According to DFT (r2SCAN), neutral antisite Sn on the Si sublattice (site 3 of 4) in ordered Sn₀.₂Si₀.₈C [R3m, #160] (30-atom supercell, referenced to the pure elements) has a formation energy of 2.39 eV.
At the DFT-PBE level, the (11-20) surface of RbTlSnF6 [P3m1] (12.4 Å film) shows a mean distance to the nearest neighbour of 2.183 Å, a distance between the film's outermost nuclei of 11.85 Å and a shortest distance between two atoms of 1.959 Å.
At the DFT (r2SCAN) level, a neutral Ni vacancy (site 2 of 2) in CoNiSi4 [Imma] (24-atom cell, from the pure elements) (remark: doubtful: it includes the strain energy of another functional's geometry) shows a formation energy of 3.04 eV.
At the vdW-DF-C09 level, the (100) RuCuAl₄ surface [I422, #97] (film thickness 6.0 Å) shows a density of states within about 0.2 eV of the Fermi level of 0.657 states/eV per atom.
According to EAM (force field), Fe₃Pt₆Ni₂Ag [C2/m, #12] has a bulk modulus of 218 GPa.
At the DFT (LDA) level, BPS₂O₂ [C2, #5] shows a hole mass (harmonic mean over directions) of 0.794 m_e, a shear modulus (Hill average) of 47.52 GPa, a Young's modulus (Hill average) of 111.9 GPa, a highest zone-centre vibration of the computed cell of 928.6 cm⁻¹, a Poisson's ratio (Hill average) of 0.178 and a longitudinal speed of sound in a polycrystal of 6.752 km/s.
According to MACE-MPA-0 (machine-learned potential), an O atom occupying a B lattice site in AlB2-type hafnium diboride [P6/mmm, #191] (1/16 substitution) has a substitution energy of 0.55 eV.
According to DFT (LDA), a nanosheet of ordered Sn₀.₅Ge₀.₅S has an electron affinity of 4.04 eV.
At the PBE0 level, a neutral In vacancy in ScCu₂InO₄ [P-3m1, #164] (32-site supercell) shows a calculated widest gap near the Fermi level of 1.791 eV, a calculated gap between filled and empty levels of 0.000 eV, a net spin moment of the cell of 3 μB and a largest spin moment on one atom of 0.299 μB.
According to PET-MAD-S 1.6 (machine-learned potential), an Al atom occupying a Ge lattice site (site 2 of 5) in ordered Si₀.₁₂₅Ge₀.₈₇₅ [Amm2, #38] (1/28 substitution) has a substitution energy of -0.05 eV.
According to DFT-PBEsol, the (010) PdAuSn₈ surface [C222, #21] (film thickness 5.8 Å) has a surface energy of 0.39 J/m².
According to GFN1-xTB (tight binding), Al6NP2As3 [Cm] has a volume of 19.8 Å³ per atom.
According to HSE06@PBE, the (11-20) ordered In₀.₅Al₀.₅Sb surface [P3m1, #156] (film thickness 6.7 Å) has an ionization energy of 5.24 eV.
At the MACE-MPA-0 (machine-learned potential) level, BaCuO2 [Cmcm] shows a volume of 17.0 Å³ per atom.
At the r2SCAN+rVV10 level, the (001) Al₂Cu surface [P2/m, #10] (film thickness 6.5 Å) (remark: doubtful: it includes the strain energy of another functional's geometry) shows a surface energy of 1.18 J/m².
According to DFT-PBEsol, the (10-10) C14 HfAl₂ surface (film thickness 4.5 Å) has a work function of 3.93 eV.
According to DFT-PBE, ordered In₀.₂Ga₀.₄Al₀.₄Sb [R3m, #160] (remark: doubtful: it includes the strain energy of another functional's geometry) has a formation energy of -0.13 eV per atom.
At the DFT-PBEsol level, the neutral O interstitial in dhcp copper (36-site supercell) shows a density of states within about 0.4 eV of the Fermi level of 0.286 states/eV per atom.
According to DFT-PBE, a Zr atom occupying a Nb lattice site in TiNbC [P3m1, #156] (1/9 substitution) has a lattice constant a of 3.097 Å, a lattice constant c of 4.961 Å, a mean distance from the doped site to its 3 nearest neighbours of 2.263 Å and a change in volume per atom of 1.259 %.
At the DFT-PBEsol level, Al4P3N [P-43m] shows a longitudinal speed of sound in a polycrystal of 8.302 km/s, a transverse speed of sound in a polycrystal of 4.613 km/s, an elastic Debye temperature of 590.7 K and a hole mass (harmonic mean over directions) of 0.400 m_e.
According to DFT (r2SCAN), CoAg₃ [Pm-3m, #221] (remark: not the ground state) has a density of states within about 0.4 eV of the Fermi level of 1.276 states/eV per atom, a spin polarisation near the Fermi level of -78.41 % and a largest spin moment on one atom of 2.018 μB.
According to DFT-PBEsol, a film with its surfaces parallel to the (110) planes of ScS (scandium monosulphide) (around 11 Å in thickness) has a work function of 3.04 eV.
According to PET-OMAD-S (machine-learned potential), Cd substituting for Ga in Mo6GaAl [Pm-3] (1 in 4) has a substitution energy of 2.08 eV.
At the DFT (r2SCAN) level, a Ba atom occupying a Rb lattice site in vacancy-ordered double perovskite rubidium hexabromostannate(IV) (1/8 substitution) shows a lattice constant a of 10.71 Å, a mean distance from the doped site to its 12 nearest neighbours of 3.653 Å and a change in volume per atom of -1.310 %.
According to r2SCAN+D3(BJ), a film with its surfaces parallel to the (010) planes of Si₂N₂O (disilicon dinitride oxide) (about 8 Å thick, with phosphorus in place of the outermost nitrogen) has an electron affinity of 3.75 eV.
At the MEAM (force field) level, Fe₂CoNi₃ [C2, #5] shows a volume of 11.4 Å³ per atom.
According to DFT-PBE, the (010) BaCoMnGe₂ surface [Fdd2, #43] (film thickness 8.0 Å) (remark: doubtful) has a mean distance to the nearest neighbour of 2.546 Å, a distance between the film's outermost nuclei of 6.465 Å and a shortest distance between two atoms of 2.283 Å.
According to PBE+D3, 1T-stannic selenide (remark: doubtful: it includes the strain energy of another functional's geometry) has a formation energy of -0.31 eV per atom. As measured, it has a formation enthalpy of -125 kJ/mol (298 K).
At the DFT (r2SCAN) level, the (010) Mg₂Cu surface [Fddd, #70] (film thickness 8.9 Å) shows a calculated band gap of 0.00 eV. As measured, bulk Mg2Cu (Fddd) has a band gap of 0 eV (metallic, no gap).
At the DFT-PBEsol level, ordered Ge₀.₅SiSn₀.₅C [Cm, #8] shows a volume of 15.0 Å³ per atom.
At the DFT (r2SCAN) level, ZrV₂CN₂ [P3m1, #156] shows a density of states within about 0.2 eV of the Fermi level of 0.628 states/eV per atom.
According to DFT-PBE, the (101) KInTe₂ surface [I4/mcm, #140] (film thickness 8.3 Å) has a calculated band gap of 1.34 eV.